compound & case & functional & remark & axial ⁹¹Zr hyperfine coupling b (A∥ = a + 2b) [MHz] \\
\hline
monoclinic zirconium(IV) oxide & complex of Ga substituting for Zr and Ta substituting for Zr, charge +1, spin 1/2, about C1 symmetry, nucleus: Zr with 7 O at 2.04 to 2.27 Å, 2.27 Å from the atom with the most spin & r2SCAN on HSE06 geometries & a lower, rearranged state exists; the isotropic part lacks core polarization; in a test radical the isotropic part was over 25% off the all-electron value & 0.63 \\